ωB97X-D3(BJ) gives the reactant adduct in the vapor-phase protolysis step In(CH3O)2F + CH3OH → In(CH3O)3 + HF (singlet) a H-F bond distance (bond that forms during the reaction) of 2.20 Å and a Mayer bond order of the new H–F bond made by the reaction of 0.04.

ωB97X-D3(BJ) gives the reactant-side complex in the gas-phase protolytic ligand exchange RuF5 + CH3CH(CH3)OH → Ru(CH3CH(CH3)O)F4 + HF (quartet) a H-F bond distance (bond that forms during the reaction) of 2.32 Å and a Mayer bond order of the new H–F bond made by the reaction of 0.00.

ωB97X-D3(BJ) gives the proton-transfer transition state of the gas-phase ligand exchange RhF6 + CH3C(O)OH → Rh(CH3C(O)O)F5 + HF (quartet path) a distance between the H and F atoms of the bond being made of 0.94 Å and a MBO of the forming H–F bond of 0.91.